Calculated properties

According to hybrid DFT (HSE06), a (0001) slab of rhombohedral PbSnTe2 (space group R-3m) (terminated by a half-occupied layer of Sn, with Te beneath, from the bulk band edges) has an electron affinity of 3.68 eV. According to r²SCAN+rVV10 with HSE06 band edges, interstitial oxygen (O_i) in monoclinic SI2O6 (space group C2/c) (remark: further charges may be stable) has a (2−/0) CTL above the VBM of 2.46 eV and a (2−/0) CTL below the CBM of 0.63 eV. According to r²SCAN with HSE06 band edges, a fluorine-on-tellurium substitution (F_Te) in marcasite FeTe2 (remark: further charges may be stable) has a luminescence band width at 300 K for capture of a hole by the defect with charge -2 of 0.24 eV. According to r²SCAN with HSE06 band edges, a missing indium atom (v_In) in rhombohedral Zn3InGaO6 (space group R3m) (remark: further charges may be stable) has an unpaired electron number in the q = +2 state of 1, an unpaired electron number in the q = +1 state of 2, an unpaired electron number in the q = -1 state of 2, an unpaired electron number in the q = -2 state of 1 and an unpaired electron number in the q = -3 state of 0.00. At the DFT (r2SCAN) level, a (102) slab of tetragonal Ni3Pt (space group P4/mmm) (Ni3Pt-terminated, with Ni3Pt beneath) shows a site-projected magnetic moment of the outermost Ni atoms of 0.94 μB. According to hybrid DFT (HSE06), a titanium-on-hafnium substitution complexed with a scandium-on-hafnium substitution (Ti_Hf–Sc_Hf) in orthorhombic HfO2 (space group Pca2_1) (remark: some electrons of Sc_Hf–Ti_Hf(-6) may be the host's own; Sc_Hf–Ti_Hf(-6) may not be converged) has a (6−/3−) CTL above the VBM of 6.02 eV and a (6−/3−) CTL below the CBM of 0.07 eV. At the r²SCAN+U level, a (10-10) slab of trigonal BaCoO2 (space group P3_121) (terminated by a half-occupied layer of CoO, with CoO beneath, from the bulk band edges) shows a VBM depth below vacuum of 4.17 eV. According to DFT (r2SCAN), a (100) slab of monoclinic AlVO4 (space group C2/m) (O-terminated, with V beneath) has an E − E_VBM of occupied surface states of 0.52 eV and a mean tensile surface stress (τ_11 + τ_22)/2 of 0.0 N/m. At the hybrid DFT (HSE06) level, a (100) slab of tetragonal GeVO4 (space group I4_1md) (O-terminated, with GeVO2 beneath, from the bulk band edges) shows an electron affinity of 5.00 eV. According to r²SCAN+U, a (01-1) slab of triclinic BaSr3Co4O12 (space group P1) (BaSr-terminated, with 2 O beneath, from the bulk band edges) has a VBM depth below vacuum of 4.35 eV. At the DFT (r2SCAN) level, the (110) surface of Zr2Co6B (space group Fm-3m) (ending in 2 Co over Zr2Co2B) shows a site-projected magnetic moment of the outermost Co atoms of 1.80 μB. At the hybrid DFT (HSE06) level, a missing silicon atom complexed with a gallium-on-silicon substitution (v_Si–Ga_Si) in 4H-SiC (remark: Ga_Si–v_Si(-1) can rearrange into a lower defect; Ga_Si–v_Si can rearrange into a lower defect; v_Si can rearrange into a lower defect) shows a pair binding energy (energy cost of separating the pair) for Fermi level in the middle of the gap of -0.42 eV. According to DFT (r2SCAN), B/Zn site exchange in cubic Zn4B6O12Se (space group I-43m) (charge: 0) (remark: ends as another defect, in which an exchanged atom lies far from the site that it was given) has a defect formation energy E_form of a closely spaced antisite pair of 3.12 eV. At the DFT (r2SCAN) level, tetragonal Cu2InAlS4 (space group I-4) shows a hull distance of 5 meV per atom, a cohesive energy E_c of 4.00 eV/atom and a D_calc of 4.18 g/cm^3. At the r²SCAN with HSE06 band edges level, Lu vacancy in LuY3O6 (space group C2) (site 2a at 0 0.5 0, in the growth that favours it most) shows a formation energy with the Fermi level at midgap of 2.66 eV. According to r²SCAN with HSE06 band edges, Ho on Sn's site in SnGeO4 (space group I41md) (in the growth that favours it most) (remark: further charges may be stable) has an E_f(q = +1, E_F = E_VBM) of 3.75 eV, an E_f(q = 0, E_F = E_VBM) of 3.37 eV and an E_f(q = -1, E_F = E_VBM) of 4.21 eV. At the r²SCAN with HSE06 band edges level, interstitial aluminum (Al_i) in monoclinic Al4GeO8 (space group C2/m) shows an unpaired electron number in the q = +3 state of 0.00, an unpaired electron number in the q = +1 state of 0.00, an unpaired electron number in the q = 0 state of 1 and an unpaired electron number in the q = -1 state of 0.00. At the r²SCAN+rVV10 level, a (11-20) slab of rhombohedral CdInSbS (space group R3m) (CdInSbS-terminated, with CdInSbS beneath) shows a mean tensile surface stress (τ_11 + τ_22)/2 of 0.4 N/m. At the r²SCAN with HSE06 band edges level, interstitial oxygen (O_i) in monoclinic MgGa4O7 (space group C2/c) shows a (+/2+) CTL above the VBM of 0.51 eV, a (+/2+) CTL below the CBM of 4.00 eV, a (0/+) CTL above the VBM of 1.56 eV, a (0/+) CTL below the CBM of 2.95 eV, a (−/0) CTL above the VBM of 2.52 eV and a (−/0) CTL below the CBM of 1.98 eV. According to DFT (r2SCAN), the (001) surface of Ba2In (space group Pnma) (ending in Ba over In) has an outward shift δz of outer Ba atoms with respect to mid-slab of 0.03 Å. At the r²SCAN with HSE06 band edges level, a chlorine-on-sulfur substitution (Cl_S) in tetragonal TbSF (space group P4/nmm) (remark: Its formation energy is below zero at every Fermi level, so either the crystal takes up this defect in bulk, or a competing phase that would limit it isn't listed; 4f levels left out) shows a (0/+) CTL above the VBM of 2.15 eV and a (0/+) CTL below the CBM of 0.02 eV. According to hybrid DFT (HSE06), a (111) slab of monoclinic Cs3PuO4(OH)2·3H2O (space group C2/c) (terminated by H (out of OH), with O (out of OH), H (out of OH), CsH, H, O (out of OH) and H beneath, from the bulk band edges) has a VBM depth below vacuum of 5.77 eV. At the hybrid DFT (HSE06) level, an interstitial hydrogen atom (H_i) in tetradymite-type Bi2TeSe2 shows a (−/+) CTL above the VBM of 1.02 eV and a (−/+) CTL below the CBM of 0.18 eV. According to r²SCAN+rVV10, a (31-1) slab of monoclinic Ba2Sb2O2Se3 (space group C2/m) (O-terminated, with Se beneath) has a surface energy of 0.43 J/m2.